Calculated properties

Calculations on CoAl2Si2 (C2/m) with r2SCAN meta-GGA yield a shear modulus of 65 GPa and a modulus of elasticity of 168 GPa.
With r²SCAN+rVV10, we obtain for PtOF2 (Pbcn) a ΔH_f of -1.16 eV atom⁻¹.